Within rev-vdW-DF2//r2SCAN+rVV10, the etch step (*O)GeF3 + HCl(g) → *OH + GeClF3(g) (HCl breaking the last Ge-O back bond; once the site has reacted with 2 HF; Ge in place of the reacting Si atom; the site also has a dative bond to *OH) on α-cristobalite SiO2(101) surface with 4.9 single silanols/nm² (A_cell = 1.63 nm²) (remark: not checked against measurements; a better way to the gas may need less) is found to have a desorption energy of the gas-phase product of 0.45 eV.